DFT results

| compound | symmetry | theory | r²SCAN energy gap with spin-orbit interaction [eV] |
|---|---|---|---|
| Ba2InSbS5 | Cmc21 | r2SCAN + spin-orbit coupling | 1.49 |
| Cs₂NbSeBr₅ | I4mm | r2SCAN + spin-orbit coupling | 1.39 |